Computed values

HSE06 gives AgAuBaSr in F-43m a formation energy of -0.43 eV/atom.
r2SCAN gives AlN2Sc in P4/mmm (2 GPa) a change in volume of -0.843 %.
HSE06 gives TaP in I41md a volume of 15.6 Å³/atom.
r2SCAN gives N2NbTi in Pmc21 an electron-phonon coupling constant λ of 0.574 and an electrons' mean free path at 300 K of 2.651 nm.
HSE06+BSE predicts that BeMg3S4 in Cm has a binding energy of the lowest direct exciton of 0.499 eV, an energy of the lowest bright exciton of 4.187 eV and a refractive index at 589 nm with excitons of 2.261.
PET-OMat-S (machine-learned potential) predicts that Ag3NbS3Se in R3m (remark: without LO-TO splitting) has a highest zone-center phonon frequency of 380 cm-1.
PET-OMAD-S (machine-learned potential) predicts that L21 AlAu2Sc has a formation energy of -0.73 eV/atom.
HSE06 predicts that BiClI2Zn3 in Pm has a formation energy of -0.57 eV/atom.